Simulation summary

| formula | symmetry | case | theory | result |
|---|---|---|---|---|
| NaLiSiH6 | P312 | neutral Li vacancy, 72-atom cell | HSE06 hybrid DFT | theoretical widest gap near the Fermi level 2.904 eV; theoretical gap between filled and empty levels 0.000 eV; net spin moment of the cell 1 μB; largest spin moment on one atom 0.046 μB |
| InSiTe3 | P-31m, no. 162 | iron at the indium position (Fe_In), 1 in 6 | HSE06 hybrid DFT | theoretical widest gap near the Fermi level 0.914 eV; theoretical gap between filled and empty levels 0.914 eV; net spin moment of the cell 5 μB; largest spin moment on one atom 3.770 μB |
| Ga5InP6 | Pmm2, no. 25 | - | HSE06 hybrid DFT | theoretical widest gap near the Fermi level 2.214 eV; theoretical gap between filled and empty levels 2.214 eV |
| BGaNP | P3m1, no. 156 | neutral boron antisite on the gallium site (B_Ga), 36-atom cell | HSE06 hybrid DFT | theoretical widest gap near the Fermi level 1.219 eV; theoretical gap between filled and empty levels 1.219 eV |
| CrO4ScZn | Imma, no. 74 | neutral scandium vacancy (V_Sc), 28-atom cell | HSE06 hybrid DFT | theoretical widest gap near the Fermi level 0.823 eV; theoretical gap between filled and empty levels 0.547 eV; net spin moment of the cell 1 μB; largest spin moment on one atom 2.463 μB |
| AcHO | F-43m, no. 216 | nitrogen at the oxygen position (N_O), 1 in 8 | B3LYP | theoretical widest gap near the Fermi level 2.957 eV; theoretical gap between filled and empty levels 1.589 eV; net spin moment of the cell 1 μB; largest spin moment on one atom 0.562 μB |
| BaO16Ta6 | Amm2, no. 38 | selenium at the oxygen position (Se_O) (site 4 of 10), 1 in 32 | DD-PBE0 | theoretical widest gap near the Fermi level 3.200 eV; theoretical gap between filled and empty levels 3.200 eV |
| AgBiS4Sn | Imma, no. 74 | titanium at the tin position (Ti_Sn), 1 in 4 | rMS-RPBEl | theoretical widest gap near the Fermi level 0.247 eV; theoretical gap between filled and empty levels 0.247 eV |
| Sr5As3H | P63/mcm | S substituting for As, 1 in 12 | HSE06 hybrid DFT | theoretical widest gap near the Fermi level 1.399 eV; theoretical gap between filled and empty levels 0.000 eV |
| C2CrO6Rb | R-3, no. 148 | - | CAM-B3LYP | theoretical widest gap near the Fermi level 8.102 eV; theoretical gap between filled and empty levels 8.102 eV; largest spin moment on one atom 2.844 μB |
| polonium sulfide | P1, no. 1 | - | HSE06 hybrid DFT | theoretical widest gap near the Fermi level 0.976 eV; theoretical gap between filled and empty levels 0.976 eV |
| HfPtS8Sn2 | C2/m, no. 12 | indium at the tin position (In_Sn), 1 in 4 | WC | theoretical widest gap near the Fermi level 0.659 eV; theoretical gap between filled and empty levels 0.000 eV |
| ordered In0.25Ga0.25Al0.5N | Amm2, no. 38 | - | HSE06 hybrid DFT | theoretical widest gap near the Fermi level 2.918 eV; theoretical gap between filled and empty levels 2.918 eV |
| AsGaIn5P5 | Cm, no. 8 | aluminum at the indium position (Al_In) (site 1 of 5), 1 in 15 | DFT-LDA | theoretical widest gap near the Fermi level 0.477 eV; theoretical gap between filled and empty levels 0.477 eV |
| ordered Ge0.2Si0.8C | C2, no. 5 | - | DD-r²SCANH+SOC | theoretical widest gap near the Fermi level 1.522 eV; theoretical gap between filled and empty levels 1.522 eV |
| As5Ga2In5P2 | Cm, no. 8 | germanium at the phosphorus position (Ge_P) (next to 1 Ga and 3 In), 1 in 6 | HSE06 hybrid DFT | theoretical widest gap near the Fermi level 0.360 eV; theoretical gap between filled and empty levels 0.000 eV |